r2SCAN0 gives Rb2HfO3 (space group Cmce, No. 64) a net magnetic moment μ of 0.00 Bohr magnetons per atom.